Simulation summary

Task: estimate the r²SCAN result for AlCu₄Ca (space group Cmmm, No. 65).
Answer: EPC constant λ 0.34, proportion of the total e-ph coupling strength λ carried by the three lowest-lying branches 28 %, superconducting T_c 0.00 K, superconducting critical temperature T_c (anisotropic calculation) 0.00 K, γ (with electron-phonon mass enhancement) 8.7 mJ/(K² mol of formula units) and density of states at the Fermi level for both spins 0.46 per eV per atom

Q: What does r²SCAN give for Pt₃Si (space group C2/m, No. 12)?
A: The EPC constant λ is 0.13, the proportion of the total e-ph coupling strength λ carried by the three lowest-lying branches is 23 %, the superconducting T_c is 0.00 K, the superconducting critical temperature T_c (anisotropic calculation) is 0.00 K, the γ (with electron-phonon mass enhancement) is 1.6 mJ/(K² mol of formula units) and the density of states at the Fermi level for both spins is 0.15 per eV per atom.

Task: estimate the GGA-PBEsol result for Sr3MnN3 (space group P63/m).
Answer: minority-spin electron-phonon coupling constant λ 0.21 and transport EPC parameter in the minority spin channel 0.21

Task: estimate the r²SCAN result for Nb4CoP (space group P4/mcc).
Answer: EPC constant λ 0.56, proportion of the total e-ph coupling strength λ carried by the three lowest-lying branches 10 %, superconducting T_c 2.6 K, superconducting critical temperature T_c (anisotropic calculation) 2.6 K, Tc (McMillan) 2.9 K and critical temperature T_c estimated with the Allen–Dynes equation 3.0 K

Measurements on Hf (P63/mmc) find an electron–phonon coupling constant of 0.34 (empirical, from tunnelling, Tc and specific heat) and a superconducting temperature of 0.128 K (hcp).
Q: What does r²SCAN give for α-Hf?
A: The EPC constant λ is 0.40, the proportion of the total e-ph coupling strength λ carried by the three lowest-lying branches is 61 %, the superconducting T_c is 0.19 K, the superconducting critical temperature T_c (anisotropic calculation) is 0.21 K, the Tc (McMillan) is 0.22 K and the critical temperature T_c estimated with the Allen–Dynes equation is 0.22 K.

Task: estimate the r²SCAN result for Sc3S4 (space group C2/m).
Answer: EPC constant λ 0.27, proportion of the total e-ph coupling strength λ carried by the three lowest-lying branches 13 %, superconducting T_c 0.00 K, superconducting critical temperature T_c (anisotropic calculation) 0.16 K, γ (with electron-phonon mass enhancement) 6.4 mJ/(K² mol of formula units) and density of states at the Fermi level for both spins 0.31 per eV per atom

Task: estimate the r²SCAN result for CaMgPd (space group Pnma).
Answer: EPC constant λ 0.18, proportion of the total e-ph coupling strength λ carried by the three lowest-lying branches 20 %, superconducting T_c 0.00 K, superconducting critical temperature T_c (anisotropic calculation) 0.00 K, γ (with electron-phonon mass enhancement) 3.4 mJ/(K² mol of formula units) and density of states at the Fermi level for both spins 0.40 per eV per atom

Task: estimate the r²SCAN result for GaSr₄Si₃ (space group Pmm2, No. 25).
Answer: EPC constant λ 0.19, proportion of the total e-ph coupling strength λ carried by the three lowest-lying branches 26 %, superconducting T_c 0.00 K, superconducting critical temperature T_c (anisotropic calculation) 0.00 K, γ (with electron-phonon mass enhancement) 5.4 mJ/(K² mol of formula units) and density of states at the Fermi level for both spins 0.24 per eV per atom

Q: What does r²SCAN give for AlAuCa (space group Pnma, No. 62)?
A: The EPC constant λ is 0.27, the proportion of the total e-ph coupling strength λ carried by the three lowest-lying branches is 24 %, the superconducting T_c is 0.00 K, the superconducting critical temperature T_c (anisotropic calculation) is 0.00 K, the γ (with electron-phonon mass enhancement) is 3.0 mJ/(K² mol of formula units) and the density of states at the Fermi level for both spins is 0.33 per eV per atom.

Q: What does r²SCAN give for CsCl-type LaIn (space group Pm-3m)?
A: The EPC constant λ is 0.25, the proportion of the total e-ph coupling strength λ carried by the three lowest-lying branches is 72 %, the superconducting T_c is 0.00 K, the superconducting critical temperature T_c (anisotropic calculation) is 0.00 K, the γ (with electron-phonon mass enhancement) is 2.5 mJ/(K² mol of formula units) and the density of states at the Fermi level for both spins is 0.42 per eV per atom.

Q: What does PBEsol with spin–orbit coupling give for MgCuSn (space group F-43m)?
A: The EPC constant λ is 0.26, the proportion of the total e-ph coupling strength λ carried by the three lowest-lying branches is 45 %, the superconducting T_c is 0.00 K, the superconducting critical temperature T_c (anisotropic calculation) is 0.00 K, the γ (with electron-phonon mass enhancement) is 3.0 mJ/(K² mol of formula units) and the density of states at the Fermi level for both spins is 0.34 per eV per atom.

Q: What does PBEsol with spin–orbit coupling give for PdBaSb₂ (space group Cmcm, No. 63)?
A: The EPC constant λ is 0.38, the proportion of the total e-ph coupling strength λ carried by the three lowest-lying branches is 28 %, the superconducting T_c is 0.00 K, the superconducting critical temperature T_c (anisotropic calculation) is 0.11 K, the γ (with electron-phonon mass enhancement) is 4.0 mJ/(K² mol of formula units) and the density of states at the Fermi level for both spins is 0.30 per eV per atom.

Task: estimate the r²SCAN result for YCuIn (space group P-62m).
Answer: EPC constant λ 0.24, proportion of the total e-ph coupling strength λ carried by the three lowest-lying branches 32 %, superconducting T_c 0.00 K, superconducting critical temperature T_c (anisotropic calculation) 0.00 K, γ (with electron-phonon mass enhancement) 3.3 mJ/(K² mol of formula units) and density of states at the Fermi level for both spins 0.38 per eV per atom

Q: What does r²SCAN give for InPd₂Y₂ (space group P4/mbm, No. 127)?
A: The EPC constant λ is 0.39, the proportion of the total e-ph coupling strength λ carried by the three lowest-lying branches is 21 %, the superconducting T_c is 0.16 K, the superconducting critical temperature T_c (anisotropic calculation) is 0.23 K, the Tc (McMillan) is 0.18 K and the critical temperature T_c estimated with the Allen–Dynes equation is 0.19 K.

Q: What does PBEsol with spin–orbit coupling give for Ga₆IrSr (space group P4/mmm, No. 123)?
A: The EPC constant λ is 0.52, the proportion of the total e-ph coupling strength λ carried by the three lowest-lying branches is 32 %, the superconducting T_c is 0.92 K, the superconducting critical temperature T_c (anisotropic calculation) is 0.91 K, the Tc (McMillan) is 1.1 K and the critical temperature T_c estimated with the Allen–Dynes equation is 1.1 K.

Task: estimate the PBEsol with spin–orbit coupling result for HfCuSn (space group P63mc).
Answer: EPC constant λ 0.27, proportion of the total e-ph coupling strength λ carried by the three lowest-lying branches 31 %, superconducting T_c 0.00 K, superconducting critical temperature T_c (anisotropic calculation) 0.00 K, γ (with electron-phonon mass enhancement) 3.0 mJ/(K² mol of formula units) and density of states at the Fermi level for both spins 0.34 per eV per atom

Q: What does r²SCAN give for SmPd2Ge2 (space group I4/mmm)?
A: The EPC constant λ is 0.51, the proportion of the total e-ph coupling strength λ carried by the three lowest-lying branches is 43 %, the superconducting transition temperature neglecting 4f magnetic moments is 0.87 K, the anisotropic superconducting T_c neglecting 4f magnetic moments is 0.97 K, the McMillan superconducting critical temperature in the absence of 4f moments is 1.0 K and the Allen-Dynes superconducting critical temperature in the absence of 4f moments is 1.0 K.

Q: What does r²SCAN give for Ti3SiC (space group Cmcm)?
A: The EPC constant λ is 0.39, the proportion of the total e-ph coupling strength λ carried by the three lowest-lying branches is 20 %, the superconducting T_c is 0.47 K, the superconducting critical temperature T_c (anisotropic calculation) is 0.56 K, the Tc (McMillan) is 0.54 K and the critical temperature T_c estimated with the Allen–Dynes equation is 0.55 K.

Task: estimate the GGA-PBEsol result for ScFe4Al8 (space group I4/mmm).
Answer: minority-spin electron-phonon coupling constant λ 0.32 and transport EPC parameter in the minority spin channel 0.29

As measured, LuC2 (I4/mmm) has a superconducting temperature of 3.33 K.
Q: What does r²SCAN give for CaC2-type LuC₂?
A: The EPC constant λ is 0.61, the proportion of the total e-ph coupling strength λ carried by the three lowest-lying branches is 58 %, the superconducting T_c is 3.3 K, the superconducting critical temperature T_c (anisotropic calculation) is 3.5 K, the Tc (McMillan) is 4.2 K and the critical temperature T_c estimated with the Allen–Dynes equation is 4.3 K.

Task: estimate the r²SCAN result for Zn₄Cu₄Ca₃ (space group I4̄3m, No. 217).
Answer: EPC constant λ 0.24, proportion of the total e-ph coupling strength λ carried by the three lowest-lying branches 23 %, superconducting T_c 0.00 K, superconducting critical temperature T_c (anisotropic calculation) 0.00 K, γ (with electron-phonon mass enhancement) 10 mJ/(K² mol of formula units) and density of states at the Fermi level for both spins 0.32 per eV per atom

Q: What does GGA-PBEsol give for D03-ordered CoFe₃?
A: The minority-spin electron-phonon coupling constant λ is 0.29 and the transport EPC parameter in the minority spin channel is 0.31.

Task: estimate the r²SCAN result for GaRhY (space group Pnma, No. 62).
Answer: EPC constant λ 0.58, proportion of the total e-ph coupling strength λ carried by the three lowest-lying branches 29 %, superconducting T_c 1.6 K, superconducting critical temperature T_c (anisotropic calculation) 1.7 K, Tc (McMillan) 1.8 K and critical temperature T_c estimated with the Allen–Dynes equation 1.9 K

Task: estimate the r²SCAN result for LaPdSb2 (space group P4/nmm).
Answer: EPC constant λ 1.58, proportion of the total e-ph coupling strength λ carried by the three lowest-lying branches 63 %, superconducting T_c 6.8 K, superconducting critical temperature T_c (anisotropic calculation) 7.1 K, Tc (McMillan) 6.4 K and critical temperature T_c estimated with the Allen–Dynes equation 7.3 K